Calculated properties

At the LDA level, AlBN2 (P3m1) (10 GPa) (remark: doubtful) shows a conduction-band effective mass of 0.66 m_e.